Computed values

* Pt2GeSi in Pmc21, #26, +0.75% [010] uniaxial strain: DFT (LDA) mean density of states in a window of roughly ±0.4 eV centred on EF 0.257 states/eV per atom, strain energy 0.345 meV atom⁻¹, uniaxial stress (+ tensile, − compressive) 1.297 GPa